First-principles data

With r2SCAN+rVV10 with HSE06 band edges, we obtain for a Cd interstitial (Cd_i) in ordered Mg0.5Cd0.5Te (space group No. 115) (remark: further charges may be stable) a (+2/+1) defect level above the top of the valence band of 1.57 eV, a (+2/+1) defect level below the bottom of the conduction band of 0.79 eV, a (+1/0) defect level above the top of the valence band of 1.79 eV and a (+1/0) defect level below the bottom of the conduction band of 0.58 eV.
Calculations on a Se antisite on the Cd site (SeCd) in ordered Mg0.5Cd0.5Se (space group No. 156) with hybrid DFT (HSE06) (remark: further charges may be stable) yield a (+2/+1) defect level above the top of the valence band of 0.33 eV, a (+2/+1) defect level below the bottom of the conduction band of 2.04 eV, a (+1/0) defect level above the top of the valence band of 0.67 eV, a (+1/0) defect level below the bottom of the conduction band of 1.69 eV, a (0/-2) defect level above the top of the valence band of 1.88 eV and a (0/-2) defect level below the bottom of the conduction band of 0.48 eV.